{"compound": "half-Heusler MgPtSb", "space_group": "F-43m", "system": "structure optimized with r2SCAN", "method": "r2SCAN + Boltzmann transport with a constant mean free path", "remark": "this method missed its lab check", "apparent carrier density from the size of the mean Hall coefficient at 295 K [×10²² cm⁻³]": 2.56, "Hall mobility at 295 K per nm of mean free path [cm²/(V s)]": 2.12}